Simulation summary

r²SCAN run on Mg2In5Bi (Pbam, no. 55) finished: principal EFG component Vzz at the Mg site = 0.29 ×10²¹ V/m², Mg quadrupolar asymmetry parameter ηQ = 0.17, modulus of the magnesium nuclear quadrupole coupling e²Qq/h = 1.38 MHz, highest-frequency Mg NQR line = 0.411 MHz, principal EFG component Vzz at the Bi site = 37.4 ×10²¹ V/m², Bi quadrupolar asymmetry parameter ηQ = 0.40
r²SCAN+rVV10 run on BaCdCl4 (P4/nbm, no. 125) finished: principal EFG component Vzz at the Cl site = 9.14 ×10²¹ V/m², Cl quadrupolar asymmetry parameter ηQ = 0.40, modulus of the chlorine nuclear quadrupole coupling e²Qq/h = 18.1 MHz, highest-frequency Cl NQR line = 9.27 MHz
r²SCAN run on CaRhSbO6 (P-31c, no. 163) finished: principal EFG component Vzz at the Sb site = 6.62 ×10²¹ V/m², Sb quadrupolar asymmetry parameter ηQ = 0.51, modulus of the antimony nuclear quadrupole coupling e²Qq/h = 86.9 MHz, highest-frequency Sb NQR line = 24.9 MHz, principal EFG component Vzz at the O site = -8.20 ×10²¹ V/m², O quadrupolar asymmetry parameter ηQ = 0.81
r²SCAN run on Ni3CuGa2 (P4/mmm, no. 123) finished: principal EFG component Vzz at the Cu site = 1.48 ×10²¹ V/m², Cu quadrupolar asymmetry parameter ηQ = 0.00, modulus of the copper nuclear quadrupole coupling e²Qq/h = 7.88 MHz, highest-frequency Cu NQR line = 3.94 MHz, principal EFG component Vzz at the Ga site = -0.27 ×10²¹ V/m², Ga quadrupolar asymmetry parameter ηQ = 0.00